Computed values

[LDA] WGeSi (space group Cm), (010) surface, 9.2 Å film: density of states N(E) averaged over approximately EF ± 0.2 eV = 0.600 states/eV per atom
[rev-vdW-DF2] ordered NiS0.5Se0.5 (space group P4mm, no. 99), 2D form, 3 monolayers: density of states N(E) averaged over approximately EF ± 0.2 eV = 1.204 states/eV per atom
[PBEsol] indium bismuthide (InBi) (space group P4/nmm, no. 129), (100) slab, d_slab = 14.7 Å (remark: doubtful): density of states N(E) averaged over approximately EF ± 0.2 eV = 0.524 states/eV per atom
[PBEsol] ordered NiSi0.5Ge0.5(110) slab (space group Pmc21, no. 26), d_slab = 8.7 Å: density of states N(E) averaged over approximately EF ± 0.2 eV = 0.374 states/eV per atom
[PBE] fcc nickel(001) slab, d_slab = 7.0 Å: density of states N(E) averaged over approximately EF ± 0.2 eV = 1.817 states/eV per atom, spin polarization near EF = -82.00 %, maximum local spin moment = 0.762 μ_B
[optB88-vdW] CdSr, (110) thin film, ≈11-Å-thick layer: density of states N(E) averaged over approximately EF ± 0.2 eV = 0.916 states/eV per atom
[revPBE] tantalum carbide (TaC) (space group F-43m, no. 216), (110) slab, d_slab = 8.5 Å: density of states N(E) averaged over approximately EF ± 0.2 eV = 0.310 states/eV per atom
[r2SCAN] Co2AgCu4 (space group C2/m), (100) surface, 5.3 Å film: density of states N(E) averaged over approximately EF ± 0.2 eV = 0.580 states/eV per atom, spin polarization near EF = -45.13 %, maximum local spin moment = 2.000 μ_B
[PBE] CdCo2Si (space group P4/mmm, no. 123): density of states N(E) averaged over approximately EF ± 0.2 eV = 0.612 states/eV per atom, mean carrier speed at the Fermi energy = 3.199 10⁵ m/s, Voigt–Reuss–Hill shear modulus = 76.24 GPa, VRH Young's modulus = 196.9 GPa, stiffness matrix element C11 = 292.4 GPa, stiffness matrix element C12 = 100.4 GPa
[LDA (VWN)] fcc gold(001) slab, d_slab = 22.4 Å: density of states N(E) averaged over approximately EF ± 0.2 eV = 0.274 states/eV per atom
[PBEsol] VNbC2 (space group P-6m2), (11-20) surface, 6.1 Å film: density of states N(E) averaged over approximately EF ± 0.2 eV = 0.673 states/eV per atom
[PBE] Mn2AuAl (space group Pmmm), (110) surface, 4.5 Å film: density of states N(E) averaged over approximately EF ± 0.2 eV = 0.917 states/eV per atom, spin polarization near EF = -51.41 %, maximum local spin moment = 3.445 μ_B
[PBE+D3] CuZn (space group R-3m, no. 166): density of states N(E) averaged over approximately EF ± 0.2 eV = 0.269 states/eV per atom, mean carrier speed at the Fermi energy = 11.66 10⁵ m/s
[r2SCAN] ordered Ta0.5Nb0.5Ru(110) slab (space group P4/mmm, no. 123), d_slab = 10.7 Å (remark: doubtful): density of states N(E) averaged over approximately EF ± 0.2 eV = 0.903 states/eV per atom
[PBEsol] AgAlCu (space group P3m1, no. 156): density of states N(E) averaged over approximately EF ± 0.2 eV = 0.304 states/eV per atom, mean carrier speed at the Fermi energy = 9.261 10⁵ m/s, Voigt–Reuss–Hill shear modulus = 39.27 GPa, VRH Young's modulus = 106.2 GPa, stiffness matrix element C11 = 176.0 GPa, stiffness matrix element C12 = 98.85 GPa
[PBEsol] zirconium diphosphide (ZrP2) (space group Pnma, no. 62), (010) slab, d_slab = 3.5 Å (remark: doubtful): density of states N(E) averaged over approximately EF ± 0.2 eV = 0.315 states/eV per atom